Simulation summary

PBE predicts that Pb2BiPS6 (space group C2/m) has an average distance from the P site to its 6 nearest neighbors of 2.296 angstrom. LDA predicts that Ta2PVO10 (space group Pm) has an average distance from the P site to its 6 nearest neighbors of 1.824 angstrom.